{"formula": "HF2⁻ attack on an AlF2(H2O)-OAl(OH)2(H2O) cluster representing Al2O3 with Al–O bond rupture in aqueous medium", "case": "3 further explicit waters, etchant at 1 mol/L, a path on which the metal first binds the new group", "xc": "ωB97M-V/SMD//B3LYP-D4", "remark": "this method missed its lab check; the change with temperature is unreliable; the metal has fewer neighbors than in many solids, so may react far more easily than its film; the metal may hold too few waters; ωB97M-V's barriers on metals are below measured ones; forms with a further bridge, which can be much lower, were left out", "largest free energy barrier at 80 °C measured from the reactants or any preceding minimum [kJ/mol]": 29.9, "per-bond log10 TST rate (rate in s⁻¹) for 1 M etchant at T = 80 °C": 8.4}
{"formula": "breaking of the germanium-germanium bond in GeF3-GeH3 (a molecular model of germanium) by the OH⁻ ion in water", "case": "3 further explicit waters, etchant at 1 mol/L, associative path", "xc": "ωB97M-V/SMD//B3LYP-D4", "remark": "this method missed its lab check; the change with temperature is unreliable; ωB97M-V's barriers for Ge and SiGe are far above those from measured etch rates", "largest free energy barrier at 80 °C measured from the reactants or any preceding minimum [kJ/mol]": 138.8, "per-bond log10 TST rate (rate in s⁻¹) for 1 M etchant at T = 80 °C": -7.7}
{"formula": "aqueous cleavage of the Si-H bond of Si(AsH2)(SiH3)(OH)-H (a cluster model of silicon with arsenic) by water", "case": "3 further explicit waters, in pure water, associative path", "xc": "ωB97M-V/SMD//B3LYP-D4", "remark": "this method missed its lab check; the change with temperature is unreliable", "largest free energy barrier at 80 °C measured from the reactants or any preceding minimum [kJ/mol]": 111.1, "log10 of the per-bond transition state theory rate in s⁻¹ at 80 °C in pure H2O": -3.6, "largest free energy barrier at 160 °C measured from the reactants or any preceding minimum [kJ/mol]": 126.6, "log10 of the per-bond transition state theory rate in s⁻¹ at 160 °C in pure H2O": -2.3}
{"formula": "OH⁻ attack on a Ga(OH)2(H2O)-PH2 cluster representing GaP with Ga–P bond rupture in aqueous medium", "case": "6 further explicit waters, etchant at 1 mol/L, hydrolysis", "xc": "ωB97M-V/SMD//B3LYP-D4", "remark": "this method missed its lab check; the change with temperature is unreliable; the metal has fewer neighbors than in many solids, so may react far more easily than its film; the metal may hold too few waters; ωB97M-V's barriers on metals are below measured ones", "largest free energy barrier at 80 °C measured from the reactants or any preceding minimum [kJ/mol]": 82.7, "per-bond log10 TST rate (rate in s⁻¹) for 1 M etchant at T = 80 °C": 0.6}
{"formula": "aqueous cleavage of the Si-O bond of Si(OH)2-O in the ring Si(OH)2O(SiH2O)3 (a cluster model of SiO2) by water", "case": "3 further explicit waters, in pure water, associative path", "xc": "ωB97M-V/SMD//B3LYP-D4", "remark": "this method missed its lab check; the change with temperature is unreliable", "largest free energy barrier at 80 °C measured from the reactants or any preceding minimum [kJ/mol]": 98.3, "log10 of the per-bond transition state theory rate in s⁻¹ at 80 °C in pure H2O": -1.7, "largest free energy barrier at 160 °C measured from the reactants or any preceding minimum [kJ/mol]": 114.8, "log10 of the per-bond transition state theory rate in s⁻¹ at 160 °C in pure H2O": -0.9}
{"formula": "W-O bond breaking by HF(aq) plus H3O⁺(aq) in WO3 modeled as a WO2(OH)-OWO2OH cluster", "case": "3 further explicit waters, etchant at 1 mol/L, its parts already together, a path on which the metal first binds the new group", "xc": "ωB97M-V/SMD//B3LYP-D4", "remark": "this method missed its lab check; the change with temperature is unreliable; the metal has fewer neighbors than in many solids, so may react far more easily than its film; the metal may hold too few waters; ωB97M-V's barriers on metals are below measured ones; forms with a further bridge, which can be much lower, were left out", "largest free energy barrier at 80 °C measured from the reactants or any preceding minimum [kJ/mol]": 49.4, "per-bond log10 TST rate (rate in s⁻¹) for 1 M preassociated etchant at T = 80 °C": 5.6}
{"formula": "H2F3⁻ attack on a SiF3-OSi(OH)3 cluster representing SiO2 with Si–O bond rupture in aqueous medium", "case": "3 further explicit waters, etchant at 1 mol/L, associative path", "xc": "ωB97M-V/SMD//B3LYP-D4", "remark": "this method missed its lab check; the change with temperature is unreliable", "largest free energy barrier at 80 °C measured from the reactants or any preceding minimum [kJ/mol]": 23.4, "per-bond log10 TST rate (rate in s⁻¹) for 1 M etchant at T = 80 °C": 9.4}
{"formula": "HOCl-induced oxidation in water of the Si–Ge linkage in a Si(GeH3)(OH)2–GeH3 cluster representing SiGe", "case": "3 further explicit waters, etchant at 1 mol/L, multistep oxidation", "xc": "ωB97M-V/SMD//B3LYP-D4", "remark": "this method missed its lab check; the change with temperature is unreliable; ωB97M-V's barriers for Ge and SiGe are far above those from measured etch rates", "largest free energy barrier at 80 °C measured from the reactants or any preceding minimum [kJ/mol]": 97.4, "per-bond log10 TST rate (rate in s⁻¹) for 1 M etchant at T = 80 °C": -1.5}
{"formula": "the aqueous cleavage of the In-O bond of In(OH)2(H2O)-OIn(OH)2(H2O) (a cluster model of In2O3) by NH2OH (by its O)", "case": "3 further explicit waters, etchant at 1 mol/L, a path on which the metal first binds the new group", "xc": "ωB97M-V/SMD//B3LYP-D4", "remark": "this method missed its lab check; the change with temperature is unreliable; the metal has fewer neighbors than in many solids, so may react far more easily than its film; the metal may hold too few waters; ωB97M-V's barriers on metals are below measured ones; forms with a further bridge, which can be much lower, were left out", "Gibbs free energy barrier at 80 °C (largest rise from the reactants or any preceding minimum, including off-path minima) [kJ/mol]": 49.4, "per-bond log10 TST rate (rate in s⁻¹) for 1 M etchant at T = 80 °C": 5.6}
{"formula": "hydrolysis of the Si–O bond in the SiO2 cluster model SiF3-OSi(OSiH3)3 by H2O in aqueous solution", "case": "3 further explicit waters, in pure water, associative path", "xc": "ωB97M-V/SMD//B3LYP-D4", "remark": "this method missed its lab check; the change with temperature is unreliable", "largest free energy barrier at 80 °C measured from the reactants or any preceding minimum [kJ/mol]": 39.2, "log10 of the per-bond transition state theory rate in s⁻¹ at 80 °C in pure H2O": 7.1, "largest free energy barrier at 160 °C measured from the reactants or any preceding minimum [kJ/mol]": 54.5, "log10 of the per-bond transition state theory rate in s⁻¹ at 160 °C in pure H2O": 6.4}
{"formula": "NH3 attack on a Si(GeH3)(OH)2-GeH3 cluster representing SiGe with Si–Ge bond rupture in aqueous medium", "case": "3 further explicit waters, etchant at 1 mol/L, associative path", "xc": "ωB97M-V/SMD//B3LYP-D4", "remark": "this method missed its lab check; the change with temperature is unreliable; ωB97M-V's barriers for Ge and SiGe are far above those from measured etch rates", "largest free energy barrier at 80 °C measured from the reactants or any preceding minimum [kJ/mol]": 86.2, "per-bond log10 TST rate (rate in s⁻¹) for 1 M etchant at T = 80 °C": 0.1}
{"formula": "oxidation of the Si-Si bond in the silicon cluster model Si(OH)3-SiH3 by Br2 in aqueous solution", "case": "3 further explicit waters, etchant at 1 mol/L, one-step oxidation", "xc": "ωB97M-V/SMD//B3LYP-D4", "remark": "this method missed its lab check; the change with temperature is unreliable", "largest free energy barrier at 80 °C measured from the reactants or any preceding minimum [kJ/mol]": 93.6, "per-bond log10 TST rate (rate in s⁻¹) for 1 M etchant at T = 80 °C": -1.0}
{"formula": "OH⁻ attack on an Al(OH)2(H2O)-SbH2 cluster representing AlSb with Al–Sb bond rupture in aqueous medium", "case": "3 further explicit waters, etchant at 1 mol/L, hydrolysis", "xc": "ωB97M-V/SMD//B3LYP-D4", "remark": "this method missed its lab check; the change with temperature is unreliable; the metal has fewer neighbors than in many solids, so may react far more easily than its film; the metal may hold too few waters; ωB97M-V's barriers on metals are below measured ones", "largest free energy barrier at 80 °C measured from the reactants or any preceding minimum [kJ/mol]": 10.9, "per-bond log10 TST rate (rate in s⁻¹) for 1 M etchant at T = 80 °C": 11.3}
{"formula": "the aqueous cleavage of the Si-O bond of Si(OSiH3)2F-OSiH3 (a cluster model of SiO2) by water (helped by NH4⁺)", "case": "3 further explicit waters, etchant at 1 mol/L, associative path", "xc": "ωB97M-V/SMD//B3LYP-D4", "remark": "this method missed its lab check; the change with temperature is unreliable", "largest free energy barrier at 80 °C measured from the reactants or any preceding minimum [kJ/mol]": 79.1, "per-bond log10 TST rate (rate in s⁻¹) for 1 M etchant at T = 80 °C": 1.2}
{"formula": "OH⁻ attack on a GeH(OH)2-SiH3 cluster representing SiGe with Ge–Si bond rupture in aqueous medium", "case": "3 further explicit waters, etchant at 1 mol/L, associative path", "xc": "ωB97M-V/SMD//B3LYP-D4", "remark": "this method missed its lab check; the change with temperature is unreliable; ωB97M-V's barriers for Ge and SiGe are far above those from measured etch rates", "largest free energy barrier at 80 °C measured from the reactants or any preceding minimum [kJ/mol]": 89.8, "per-bond log10 TST rate (rate in s⁻¹) for 1 M etchant at T = 80 °C": -0.4}
{"formula": "aqueous oxidation of the Si-Si bond of SiH2(OH)-SiH2BH3⁻ (a cluster model of boron-doped silicon) by peracetic acid", "case": "3 further explicit waters, etchant at 1 mol/L, multistep oxidation", "xc": "ωB97M-V/SMD//B3LYP-D4", "remark": "this method missed its lab check; the change with temperature is unreliable", "largest free energy barrier at 80 °C measured from the reactants or any preceding minimum [kJ/mol]": 108.4, "per-bond log10 TST rate (rate in s⁻¹) for 1 M etchant at T = 80 °C": -3.2}
{"formula": "the aqueous cleavage of the Si-H bond of Si(SiH3)3-H (a cluster model of silicon) by water", "case": "3 further explicit waters, in pure water, associative path", "xc": "ωB97M-V/SMD//B3LYP-D4", "remark": "this method missed its lab check; the change with temperature is unreliable", "largest free energy barrier at 80 °C measured from the reactants or any preceding minimum [kJ/mol]": 154.5, "log10 of the per-bond transition state theory rate in s⁻¹ at 80 °C in pure H2O": -10.0, "largest free energy barrier at 160 °C measured from the reactants or any preceding minimum [kJ/mol]": 168.0, "log10 of the per-bond transition state theory rate in s⁻¹ at 160 °C in pure H2O": -7.3}
{"formula": "aqueous-phase oxidation by the HO2⁻ anion of the Si–H bond in SiGe modeled as a SiH2(GeH3)–H cluster", "case": "3 further explicit waters, etchant at 1 mol/L, multistep oxidation", "xc": "ωB97M-V/SMD//B3LYP-D4", "remark": "this method missed its lab check; the change with temperature is unreliable; probably too high, as this functional overestimates saddles with a long O-O bond", "largest free energy barrier at 80 °C measured from the reactants or any preceding minimum [kJ/mol]": 94.1, "per-bond log10 TST rate (rate in s⁻¹) for 1 M etchant at T = 80 °C": -1.0}
{"formula": "aqueous Ge–Ge bond scission in the Ge model cluster GeH2(GeH3)–GeH3 by H3PO4", "case": "3 further explicit waters, etchant at 1 mol/L, direct path with no adduct", "xc": "ωB97M-V/SMD//B3LYP-D4", "remark": "this method missed its lab check; the change with temperature is unreliable; ωB97M-V's barriers for Ge and SiGe are far above those from measured etch rates", "largest free energy barrier at 80 °C measured from the reactants or any preceding minimum [kJ/mol]": 179.9, "per-bond log10 TST rate (rate in s⁻¹) for 1 M etchant at T = 80 °C": -13.7, "largest free energy barrier at 160 °C measured from the reactants or any preceding minimum [kJ/mol]": 195.8, "per-bond log10 TST rate (rate in s⁻¹) for 1 M etchant at T = 160 °C": -10.7}
{"formula": "the aqueous cleavage of the Si-C bond of Si(OH)3-C2H5 (a cluster model of a low-k film, as made or after a plasma) by OH⁻", "case": "3 further explicit waters, etchant at 1 mol/L, associative path", "xc": "ωB97M-V/SMD//B3LYP-D4", "remark": "this method missed its lab check; the change with temperature is unreliable", "largest free energy barrier at 80 °C measured from the reactants or any preceding minimum [kJ/mol]": 146.6, "per-bond log10 TST rate (rate in s⁻¹) for 1 M etchant at T = 80 °C": -8.8}
{"formula": "reaction [Ga(OH)3–OSi(OH)3]⁻(aq) + HF(aq) (Ga–O cleavage, Ga silicate cluster model)", "case": "3 further explicit waters, etchant at 1 mol/L, a path on which the metal first binds the new group", "xc": "ωB97M-V/SMD//B3LYP-D4", "remark": "this method missed its lab check; the change with temperature is unreliable; the metal has fewer neighbors than in many solids, so may react far more easily than its film; the metal may hold too few waters; ωB97M-V's barriers on metals are below measured ones; forms with a further bridge, which can be much lower, were left out", "largest free energy barrier at 80 °C measured from the reactants or any preceding minimum [kJ/mol]": 58.7, "per-bond log10 TST rate (rate in s⁻¹) for 1 M etchant at T = 80 °C": 4.2}
{"formula": "the aqueous cleavage of the Si-N bond of Si(NHSiH3)2(NH2)-NH2 (a cluster model of silicon nitride) by water (helped by H2PO4⁻)", "case": "3 further explicit waters, etchant at 1 mol/L, associative path", "xc": "ωB97M-V/SMD//B3LYP-D4", "remark": "this method missed its lab check; the change with temperature is unreliable; ωB97M-V's Si-N barriers are far below those from measured etch rates", "largest free energy barrier at 80 °C measured from the reactants or any preceding minimum [kJ/mol]": 51.2, "per-bond log10 TST rate (rate in s⁻¹) for 1 M etchant at T = 80 °C": 5.3, "largest free energy barrier at 160 °C measured from the reactants or any preceding minimum [kJ/mol]": 60.9, "per-bond log10 TST rate (rate in s⁻¹) for 1 M etchant at T = 160 °C": 5.6}
{"formula": "cleavage of the Si–Si bond in the Si cluster model Si(OH)3-SiH3 by HF in water", "case": "6 further explicit waters, etchant at 1 mol/L, associative path", "xc": "ωB97M-V/SMD//B3LYP-D4", "remark": "this method missed its lab check; the change with temperature is unreliable", "largest free energy barrier at 80 °C measured from the reactants or any preceding minimum [kJ/mol]": 82.2, "per-bond log10 TST rate (rate in s⁻¹) for 1 M etchant at T = 80 °C": 0.7}
{"formula": "aqueous cleavage of the Al-O bond of Al(OH)2(H2O)-OSi(OH)3 (a cluster model of a silicate of Al) by acetic acid", "case": "3 further explicit waters, etchant at 1 mol/L, a path on which the metal first binds the new group", "xc": "ωB97M-V/SMD//B3LYP-D4", "remark": "this method missed its lab check; the change with temperature is unreliable; the metal has fewer neighbors than in many solids, so may react far more easily than its film; the metal may hold too few waters; ωB97M-V's barriers on metals are below measured ones; forms with a further bridge, which can be much lower, were left out", "Gibbs free energy barrier at 80 °C (largest rise from the reactants or any preceding minimum, including off-path minima) [kJ/mol]": 44.3, "per-bond log10 TST rate (rate in s⁻¹) for 1 M etchant at T = 80 °C": 6.3}
{"formula": "wet-etch step in which aqueous HF cleaves the Si-H bond of SiGe (modeled as the cluster Si(GeH3)3-H)", "case": "3 further explicit waters, etchant at 1 mol/L, associative path", "xc": "ωB97M-V/SMD//B3LYP-D4", "remark": "this method missed its lab check; the change with temperature is unreliable", "largest free energy barrier at 80 °C measured from the reactants or any preceding minimum [kJ/mol]": 95.3, "per-bond log10 TST rate (rate in s⁻¹) for 1 M etchant at T = 80 °C": -1.2}
{"formula": "the aqueous cleavage of the Si-Ge bond of SiH2(OH)-GeH3 (a cluster model of SiGe) by water", "case": "3 further explicit waters, in pure water, associative path", "xc": "ωB97M-V/SMD//B3LYP-D4", "remark": "this method missed its lab check; the change with temperature is unreliable; ωB97M-V's barriers for Ge and SiGe are far above those from measured etch rates", "largest free energy barrier at 80 °C measured from the reactants or any preceding minimum [kJ/mol]": 103.2, "log10 of the per-bond transition state theory rate in s⁻¹ at 80 °C in pure H2O": -2.4, "largest free energy barrier at 160 °C measured from the reactants or any preceding minimum [kJ/mol]": 116.7, "log10 of the per-bond transition state theory rate in s⁻¹ at 160 °C in pure H2O": -1.1}
{"formula": "H2F3⁻ attack on a Si(OH)3-OSi(OH)3 cluster representing SiO2 with Si–O bond rupture in aqueous medium", "case": "3 further explicit waters, etchant at 1 mol/L, associative path", "xc": "ωB97M-V/SMD//B3LYP-D4", "remark": "this method missed its lab check; the change with temperature is unreliable", "largest free energy barrier at 80 °C measured from the reactants or any preceding minimum [kJ/mol]": 45.2, "per-bond log10 TST rate (rate in s⁻¹) for 1 M etchant at T = 80 °C": 6.2}
{"formula": "aqueous-phase attack of the H2F3⁻ ion that cleaves the Si–N bond of Si(OH)3-NHSiH3 (a cluster representing silicon nitride)", "case": "3 further explicit waters, etchant at 1 mol/L, associative path", "xc": "ωB97M-V/SMD//B3LYP-D4", "remark": "this method missed its lab check; the change with temperature is unreliable; ωB97M-V's Si-N barriers are far below those from measured etch rates", "largest free energy barrier at 80 °C measured from the reactants or any preceding minimum [kJ/mol]": 62.7, "per-bond log10 TST rate (rate in s⁻¹) for 1 M etchant at T = 80 °C": 3.6}
{"formula": "the aqueous cleavage of the Si-Si bond of SiH2(SiH3)-SiH3 (a cluster model of silicon) by HF2⁻ with NH4⁺", "case": "3 further explicit waters, etchant at 1 mol/L, its parts already together, associative path", "xc": "ωB97M-V/SMD//B3LYP-D4", "remark": "this method missed its lab check; the change with temperature is unreliable", "largest free energy barrier at 80 °C measured from the reactants or any preceding minimum [kJ/mol]": 109.7, "per-bond log10 TST rate (rate in s⁻¹) for 1 M preassociated etchant at T = 80 °C": -3.4}
{"formula": "NH3-promoted aqueous-phase hydrolysis of the Ga-O linkage in the Ga(OH)2(H2O)-OGa(OH)2(H2O) cluster representing Ga2O3", "case": "3 further explicit waters, etchant at 1 mol/L, hydrolysis", "xc": "ωB97M-V/SMD//B3LYP-D4", "remark": "this method missed its lab check; the change with temperature is unreliable; the metal has fewer neighbors than in many solids, so may react far more easily than its film; the metal may hold too few waters; ωB97M-V's barriers on metals are below measured ones; forms with a further bridge, which can be much lower, were left out", "largest free energy barrier at 80 °C measured from the reactants or any preceding minimum [kJ/mol]": 33.0, "per-bond log10 TST rate (rate in s⁻¹) for 1 M etchant at T = 80 °C": 8.0}
{"formula": "the aqueous cleavage of the B-N bond of B(OH)2-NHSiH3 (a cluster model of SiBN) by H3PO4", "case": "3 further explicit waters, etchant at 1 mol/L, associative path", "xc": "ωB97M-V/SMD//B3LYP-D4", "remark": "this method missed its lab check; the change with temperature is unreliable", "largest free energy barrier at 80 °C measured from the reactants or any preceding minimum [kJ/mol]": 62.5, "per-bond log10 TST rate (rate in s⁻¹) for 1 M etchant at T = 80 °C": 3.6, "largest free energy barrier at 160 °C measured from the reactants or any preceding minimum [kJ/mol]": 77.8, "per-bond log10 TST rate (rate in s⁻¹) for 1 M etchant at T = 160 °C": 3.6}
{"formula": "aqueous cleavage of the In-O bond of In(OH)2(H2O)-OSn(OH)3 (a cluster model of an oxide of In, Ga, Zn or Sn, such as IGZO or ITO) by water", "case": "3 further explicit waters, in pure water, hydrolysis", "xc": "ωB97M-V/SMD//B3LYP-D4", "remark": "this method missed its lab check; the change with temperature is unreliable; the metal has fewer neighbors than in many solids, so may react far more easily than its film; the metal may hold too few waters; ωB97M-V's barriers on metals are below measured ones; forms with a further bridge, which can be much lower, were left out", "largest free energy barrier at 80 °C measured from the reactants or any preceding minimum [kJ/mol]": 38.9, "log10 of the per-bond transition state theory rate in s⁻¹ at 80 °C in pure H2O": 7.1, "largest free energy barrier at 160 °C measured from the reactants or any preceding minimum [kJ/mol]": 42.3, "log10 of the per-bond transition state theory rate in s⁻¹ at 160 °C in pure H2O": 7.9}